Computed values

[optPBE-vdW] HfIn₂Se₃ (space group P2₁/m), neutral Hf self-interstitial (Hfᵢ), 48-site supercell (remark: doubtful: the moment doesn't fit the electron count, so bands are partly filled on this k-mesh): theoretical E_gap (HOMO-LUMO) = 0.000 eV